Q: What does optB88-vdW//rev-vdW-DF2 give for the elementary step Ir(cyclo[C(CH₂CH₂)CHCHCHCH])(CHD)* → Ir(CHD)* + cyclo[C(CH₂CH₂)CHCHCHCH]* over Ir(100) (chd: 1,3-cyclohexadiene) (remark: the same calculation in rev-vdW-DF2 missed its lab check; an adsorbate's ring lies on the surface, and has nearly left its metal)?
A: The Ea from the adsorbed reactant is 0.89 eV.

Q: What does r2SCAN+rVV10 give for calcium and hafnium co-doped AlN, hexagonal BN-like polymorph with planarity enforced, 8.33% and 8.33% of cation sites respectively (lattice-matched in plane to wurtzite (0001), biaxially strained by +2%, one SQS supercell (Al₄₀Ca₄Hf₄N₄₈))?
A: The effective coordination number around N is 3.7 and the average bond length lav of N is 1.909 Å.

Q: What does B3LYP-D4/C-PCM give for the transition state in the aqueous cleavage of the Ge-Ge bond of Ge(GeH3)(OH)2-GeH3 (a cluster model of germanium) by water (1 further explicit water, in pure water, direct path with no adduct; at this point: Ge-O forms, Ge-Ge breaks and H transfer)?
A: The d(Ge–Ge) for the bond to the leaving group is 3.323 Å, the modulus of the imaginary frequency ωi is 103 cm⁻¹, the internuclear distance of the nascent Ge–O bond is 1.947 Å and the angle between the incoming and leaving groups at the reaction center is 73 °.

Q: What does r²SCAN give for the He interstitial in RuO₂ (No. 136) (lowest-energy site, He coordinated by 6 O and 2 Ru) (remark: run without spin, though r2SCAN would give the crystal moments)?
A: The lowest of the three local vibrational mode energies of He (host atoms fixed) is 33 meV, the energy quantum of the second-highest of the three localised helium vibrations with the host held fixed is 65 meV and the highest of the three localised-mode energies of helium (frozen host) is 130 meV.

Q: What does rev-vdW-DF2 give for an ordered monolayer of the amine C10H6F17N (R-NH2 → RNH2*, R = 1H,1H,2H,2H-perfluorodecyl) on bare θ-TaN(0001), ending in Ta (3.84 molecules per nm², 2 per cell) (remark: this kind of calculation missed its lab check; such changes were mostly too negative)?
A: The work function change upon coating is -1.03 eV.

Q: What does rev-vdW-DF2 on r2SCAN+rVV10 geometries give for one Ca atom on free-standing monolayer h-BN with a six-atom hole (one ring) (remark: the same calculation in r2SCAN+rVV10 missed its lab check)?
A: The E_ads at the most favorable site, referenced to the isolated atom, positive for binding is 5.69 eV and the energy change from an adatom on the pristine sheet to the most stable site is -5.48 eV.

Task: estimate the r2SCAN+rVV10//rev-vdW-DF2 result for the reaction C2H2* → 2 CH* on Al-terminated θ-CuAl2(001) precovered with 5.5 N per nm² (simulation cell of 1.46 nm² in the surface plane) (remark: not checked against measurements; the surface itself rearranges; the layer rearranges into a higher form than its reference, and a lower one may exist; an adsorbed state may be short-lived).
Answer: reaction energy E_rxn, non-interacting separate adsorbates -1.06 eV

Task: estimate the r2SCAN+rVV10 result for the reaction Te(C2H5)2(g) → TeC2H5* + C2H5* (dissociative adsorption; TeC2H5 goes to the In atom and C2H5 to the P atom) at two bonded surface atoms (bare In and bare P) on pristine (110) facet of InP (periodic cell with a 1.47 nm² cross section).
Answer: TS bond length of the new Te-In bond 2.91 Å, TS bond length of the new C-P bond 2.56 Å, saddle-point distance R(Te···C) of the bond broken in the reaction 2.95 Å and lower limit for the imaginary reaction-coordinate frequency of the activated complex 317 cm⁻¹

Task: estimate the PBE0-D4//rev-vdW-DF2 result for solid Zr(C11H20N3)(iPr-guan)(NMe2)2 (C11H20N3 has SMILES CC(C)(C)n1ccn(C(C)(C)C)c1=[N-]) (molecular crystal, space group P212121, 4 formula units per primitive cell, hypothetical packing copied from the Ti analogue) (remark: the same calculation in rev-vdW-DF2 missed its lab check on differences between like compounds).
Answer: electronic sublimation energy (no vibrational corrections) 119.3 kJ mol⁻¹, heat of sublimation at 298 K (approximated as static energy − 2RT) 114.4 kJ mol⁻¹ and DFT-D4 dispersion term in the electronic sublimation energy 142.6 kJ mol⁻¹

Q: What does HSE06 give for an As dangling bond (backed by three Ga) near the interface of HfO2 on GaAs(110) (1.2 Å into the GaAs from interface 2, the lower (110) face of GaAs against HfO2, total charge 0, reaction: As• + H2 → As-H + H) (remark: one path at one site in one model; the dangling bond's spin starts on another atom; not checked against measurements)?
A: The E(separated products) − E(separated reactants) is 1.53 eV.

Task: estimate the HSE06 result for B on Se's site in orthorhombic Sb2Se3 (Pnma) (on the 4c site with 5 Sb neighbours at a mean 3.00 Å).
Answer: minimum B–Sb interatomic distance in charge state -3 2.26 Å and magnitude of the B displacement from its lattice site for defect charge -3 0.45 Å

Task: estimate the r2SCAN+rVV10 result for the reaction Si-H* + Al(iBu)3 → Si-Al(iBu)2* + isobutane (ligand exchange on a hydrogen-ended surface) on (2×1) dimer reconstruction of silicon (100) bearing one chemisorbed hydrogen atom on each dimer atom (periodic cell with a 1.18 nm² cross section) (remark: crowded by its periodic images).
Answer: zero-point vibrational energy (ZPVE) correction to the barrier from the adsorbed state -0.02 eV and vibrational zero-point contribution to the saddle-point energy relative to the reactants at infinite separation -0.03 eV

Q: What does PBEsol on HSE06 geometries give for the W-vacancy pair (W_Hf–V_O) in HfZrO₄ (No. 7) (polar orthorhombic phase, Hf and Zr in alternate (001) planes, charge -1, spin 1/2, on the O site with 1 Hf and 2 Zr at a mean 2.11 Å, about C1 symmetry, nucleus: O with 2 Zr at 2.10 to 2.17 Å, 1 Hf at 2.18 Å and 1 W at 2.28 Å, 2.28 Å from the atom with the most spin) (remark: this charge is never the stable one; the ground state is unsure)?
A: The ¹⁷O A_iso is -2.85 MHz, the uniaxial hyperfine constant b of the oxygen-17 nucleus (A∥ = a + 2b) is -3.17 MHz, the eQV_zz/h at the ¹⁷O nucleus is -2.39 MHz and the spin density integrated over the atom's Voronoi cell is 0.030 electrons.

Q: What does PBEsol ΔSCF on r2SCAN+rVV10 geometries give for a Cl atom (in ClSb; bonded to Sb; accepting an H bond from O) of the adsorbed product of the step O-SbCl2* + H → O-SbCl* + HCl (earlier: SbCl3 binds at O-H and loses Cl as HCl) on α-cristobalite SiO2(101) with 4.9 single silanols per nm² (coverage 0.61 per nm²) (remark: its lab check passed, but had no case like this; the product may have lower forms; less sure, as electrons probably drifted into a level that the hole pulls down)?
A: The Cl 2p3/2 core ionization energy (relative to the vacuum level of the surface with no adsorbate, calibrated using one experimental peak) is 204.94 eV.

Q: What does ωB97M-V//ωB97X-D3(BJ) give for the gas-phase ligand swap Hf(N(CH₃)₂)4 + SiH₂Cl₂ → Hf(N(CH₃)₂)3Cl + SiH₂ClN(CH₃)₂ (remark: not checked against measurements)?
A: The enthalpy change from reactants to products at 298 K is -96.2 kJ mol⁻¹, the free enthalpy of reaction ΔrG at 100 °C and 1 bar is -95.8 kJ mol⁻¹, the free enthalpy of reaction ΔrG at 200 °C and 1 bar is -95.9 kJ mol⁻¹, the free enthalpy of reaction ΔrG at 300 °C and 1 bar is -96.1 kJ mol⁻¹ and the free enthalpy of reaction ΔrG at 400 °C and 1 bar is -96.3 kJ mol⁻¹.

Task: estimate the HSE06 (partly with r2SCAN force constants) + T-matrix and Boltzmann transport result for Hf on Al's site in α-Al2O3 (R-3c) (charge -1, no free-carrier scattering, averaged over directions) (remark: the same calculation in r2SCAN missed its lab check on dopants that give free carriers; the defect's scattering is probably a little low; may not be converged in the phonon mesh).
Answer: lattice thermal conductivity at 300 K for a defect concentration of 1 × 10¹⁷ cm⁻³ 37.3 W/(m K), 300 K lattice thermal conductivity at a defect density of 1E18 cm-3 36.8 W/(m K), kL (300 K, defect conc. 1e19 cm⁻³) 33.6 W/(m K), 300 K lattice thermal conductivity at a defect density of 1E20 cm-3 22.5 W/(m K) and phononic thermal conductivity at 300 K with 1 × 10²¹ defects per cubic centimetre 8.79 W/(m K)

Task: estimate the HSE06 on r2SCAN geometries result for an In atom (bonded to 5 O and 1 H; to 6 O without the defect; 2.00 Å from the defect) at an O vacancy holding one H (charge -1; as H on metal; the missing O was bonded to 2 In and 2 Zn; nearest metals In at 2.2 Å, In at 2.3 Å, Zn at 2.4 Å, Ga at 2.9 Å and Zn at 3.0 Å) in amorphous multicomponent oxide with In, Ga and Zn cations in a mole ratio of 2:1:3 (remark: such values missed their lab check, which had only other elements; a learned potential made the glass; it may ionize in a larger cell; metals trap two of the electrons, and in HSE06 such forms are almost never as stable as charge +1).
Answer: ¹¹⁵In quadrupole coupling C_Q (eQV_zz/h) -179 MHz

Q: What does HSE06 ΔSCF on r2SCAN+rVV10 geometries give for an N atom (in a molecule with no bond to the surface; bonded to 2 C and Sn; accepting an H bond from N; one of 4 alike) of intact adsorbed Sn(NMe2)4 on Si₃N₄(0001) (β phase, NH₂: 6.0 nm⁻², NH: 6.0 nm⁻²) (surface coverage 0.67 nm⁻²) (remark: not checked against measurements)?
A: The XPS chemical shift of N 1s relative to nitrogen bonded to 2 C and Sn in gaseous tetrakis(dimethylamino)tin is -0.47 eV.

Q: What does HSE06 on r2SCAN geometries give for the 36 Ga atoms in amorphous multicomponent oxide with In, Ga and Zn cations in a mole ratio of 2:3:1 (pristine structure from quench run 7) (remark: such values missed their lab check; a learned potential made the glass)?
A: The mean abs(C_Q) of Ga-71 over all sites is 18.4 MHz, the mean absolute ⁷¹Ga quadrupolar coupling constant C_Q over the 28 sites coordinated by 4 O atoms is 17.4 MHz and the mean absolute ⁷¹Ga quadrupolar coupling constant C_Q over the 8 sites coordinated by 5 O atoms is 22.0 MHz.

Task: estimate the rev-vdW-DF2//r2SCAN+rVV10 result for SiH2Cl2 adsorbed on AlN(0001), with three F for every four top Al atoms (coverage 1.00 per nm², intact) (remark: not checked against measurements; the slab has an unscreened polarization field; at best metastable, as a reacted form is lower in r2SCAN+rVV10; a bond of the surface opens).
Answer: adsorption energy, negative when adsorption is favourable -1.24 eV

Task: estimate the LAK on r2SCAN geometries result for a Ga atom (bonded to 4 O; to 5 O without the defect; 2.16 Å from the defect) at an O vacancy (charge 0; the missing O was bonded to 1 Ga and 3 Zn; nearest metals Zn at 1.6 Å, Zn at 1.6 Å, Zn at 1.9 Å, Ga at 2.2 Å and Ga at 3.2 Å) in amorphous gallium zinc oxide with an atomic Ga:Zn ratio of 1:1 (remark: such values missed their lab check; a learned potential made the glass).
Answer: ⁷¹Ga C_Q 23.6 MHz

Q: What does rev-vdW-DF2 give for the dissociation of adsorbed Al(CH₃)₃ into adsorbed Al(CH₃)₂ and CH₃ on the Al-terminated Ni₂Al₃(101̄1) surface (remark: this method missed its lab check; the saddle has no imaginary mode on a rigid slab)?
A: The Ea from the adsorbed reactant is 0.00 eV and the apparent activation barrier, referenced to the gas-phase reactant is -1.17 eV.

Task: estimate the ωB97M-V//ωB97X-D3(BJ) result for gaseous WClI4.
Answer: GS spin multiplicity 2

Task: estimate the r2SCAN+rVV10 result for vacancy-compensated Hf-doped Al₀.₇₅Sc₀.₂₅N in the layered hexagonal phase, kept flat, with 6.25% Hf and 2.08% vacancies per cation site (lattice-matched in plane to wurtzite (0001), biaxially strained by +1%, one SQS supercell (Al₃₂Sc₁₂Hf₃N₄₈)).
Answer: cell volume normalised by the number of cation sites 21.05 Å^3, c/a ratio 1.345 and average biaxial film stress σf (compressive negative) -15.6 GPa